Simulation summary

monoclinic B5 Ta3 W2 in No. 15 was studied in DFT-r2SCAN, where its bulk modulus B_0 equals 323 GPa.

monoclinic C6 Hf5 V1 in No. 12 was studied in DFT-r2SCAN, where its mass density equals 11.81 g cm⁻³, its E_compound − E_competing phases equals 82 meV atom⁻¹, its cohesive energy E_c equals 7.77 eV/atom and its DOS at E_F equals 0.23 per eV per atom.